amorphous InGaZnO4 cooled from the melt at 3 K/ps, O atom (bonded to 2 In, 1 Ga and 1 Zn; 2.93 Å from the defect) at an O vacancy holding one H (charge -1; as H on metal; the missing O was bonded to 2 In and 1 Ga; nearest metals Ga at 1.7 Å, In at 1.8 Å, In at 2.2 Å, Ga at 3.3 Å and Zn at 3.5 Å) by HSE06 on r²SCAN geometries (remark: such values missed their lab check; a learned potential made the glass; it may ionize in a larger cell; metals trap two of the electrons, and in HSE06 such forms are almost never as stable as charge +1) => ¹⁷O C_Q -2.60 MHz